Computed values

RbVCrO6 (Imma, no. 74)
functional: DFT-LDA
electron effective mass: 0.50 m_e

TaWS2Se2 (P-6m2, no. 187)
functional: r2SCAN meta-GGA
density of states within about 0.2 eV of the Fermi level: 0.417 states/eV per atom

ordered GaP0.4As0.4Sb0.2 (Cm, no. 8), -1% biaxial strain in the (001) plane
functional: HSE06@PBE
calculated smallest direct gap: 1.346 eV

CePd2Ga2 (P4/nmm), +1.5% biaxial strain in the (110) plane, other dimensions held
functional: DFT (PBEsol)
magnetic moment: 0.1 μB/atom

TaNbO5 (Pmc21, no. 26), -1.5% biaxial strain in the (001) plane
functional: PBE0@PBE
calculated smallest direct gap: 5.386 eV

wurtzite magnesium oxide
functional: DFT (PBE)
lowest optical phonon at the zone centre (negative if imaginary): 187.1 cm⁻¹
mean electronic relative permittivity: 2.982
long-wavelength refractive index (mean over directions): 1.727
birefringence (extraordinary less ordinary index): 0.028
observed: MgO (Fm-3m): refractive index = 1.73 (at 589 nm); MgO (phase not stated): electronic permittivity = 2.95 (square of refractive index, labelled sodium D line)

ordered Ba0.5Ca0.5CuSe2 (P4/mmm, no. 123)
functional: MACE-MPA-0 (machine-learned potential)
formation energy: -1.0 eV/atom

ZrWSi2 (Pmmm, no. 47)
functional: PET-OMAD-S (machine-learned potential)
remark: without LO-TO splitting
highest zone-center phonon: 432 cm-1

LuGa2AlO6 (R3, no. 146)
functional: AM05
electron effective mass: 0.32 m_e

Cu2SiO3 (Cmc21)
functional: HSE03
calculated band gap: 2.6 eV

LaYAl2O6 (P4/mmm, no. 123)
functional: DFT-LDA
lowest optical phonon at the zone centre (negative if imaginary): -67.19 cm⁻¹

CoPd3Cu2Sn6 (P-3m1, no. 164), -1% uniaxial strain along [0001]
functional: DFT (PBEsol)
calculated band gap: 0.0 eV

CuSn2ZnO4 (P4/nmm, no. 129)
functional: rVV10
remark: doubtful
density of states within about 0.4 eV of the Fermi level: 0.197 states/eV per atom
spin polarisation near the Fermi level: -5.63 %

FeZnB8 (C2/m, no. 12)
functional: PET-OMat-S (machine-learned potential)
lowest optical phonon at the zone centre (negative if imaginary): 65.78 cm⁻¹

Ni2In-type barium hydride
functional: PBE0@PBE
calculated smallest direct gap: 4.405 eV

ordered Sn0.1Si0.9 (I-4m2, no. 119), -0.5% uniaxial strain along [001]
functional: DFT (PBEsol)
remark: without LO-TO splitting
highest zone-center phonon: 492 cm-1

InGa3Al2N6 (P3m1), +0.75% biaxial strain in the (0001) plane
functional: PBE+D4
electron effective mass: 0.18 m_e

WGeSi (Cmcm, no. 63), +2% biaxial strain in the (010) plane
functional: r2SCAN meta-GGA
volume: 15 Å³/atom

reidite (zirconium silicate), -1% biaxial strain in the (001) plane
functional: DFT (PBE)
energy relative to the unstrained cell: 3.123 meV/atom
mean in-plane stress, positive in tension: -4.733 GPa

tetragonal hafnium oxide
functional: GW (G0W0@PBEsol)
calculated band gap: 6.2 eV
observed: HfO2 (phase not stated): band gap = 6.0 eV (gate oxide)

TiMoCN (R3m, no. 160)
functional: PET-MAD-S 1.6 (machine-learned potential)
bulk modulus: 277 GPa

ordered Ga0.5Al0.5N (R-3m, no. 166), +1% biaxial strain in the (0001) plane
functional: DFT-LDA
volume: 9 Å³/atom

ordered PbTi0.5Hf0.5O3 (Pmm2, no. 25), -2% biaxial strain in the (001) plane
functional: DFT-LDA
energy relative to the unstrained cell: 8.096 meV/atom
mean in-plane stress, positive in tension: -4.522 GPa

HfGeO4 (Pc)
functional: MACE-MPA-0 (machine-learned potential)
shear modulus (Hill average): 83.68 GPa
Young's modulus (Hill average): 218.0 GPa
Poisson's ratio (Hill average): 0.302
longitudinal speed of sound in a polycrystal: 6.023 km/s
transverse speed of sound in a polycrystal: 3.206 km/s
elastic Debye temperature: 483.8 K

Pb2ZrSnO6 (Amm2, no. 38)
functional: PET-OMAD-S (machine-learned potential)
volume: 14 Å³/atom

ZnSiN2 (P3m1)
functional: DFT (PBE)
hole mass (harmonic mean over directions): 0.607 m_e
shear modulus (Hill average): 91.85 GPa
Young's modulus (Hill average): 233.1 GPa
elastic constant C11: 301.6 GPa
elastic constant C12: 114.0 GPa

Mg2Zn3S4Se (R3m)
functional: DFT (PBE)
formation energy: -1.0 eV/atom

aluminum antimonide (AlSb) (Pmmn, no. 59), -1.6% biaxial strain in the (100) plane
functional: SevenNet-0 (machine-learned potential)
remark: doubtful
energy relative to the unstrained cell: 3.238 meV/atom
mean in-plane stress, positive in tension: -1.334 GPa

AgBiCl4 (C2/m, no. 12)
functional: PBE+D3(BJ)
mean distance from the Ag site to its 6 nearest neighbours: 2.792 Å

Janus SnSSe (P3m1)
functional: rev-vdW-DF2
volume: 25 Å³/atom

YBiH2O4 (Pm)
functional: MACE-MPA-0 (machine-learned potential)
remark: without LO-TO splitting
highest zone-center phonon: 3674 cm-1

ordered Ge0.125Si0.875 (I-42m, no. 121)
functional: HSE06@PBE
calculated band gap: 1.0 eV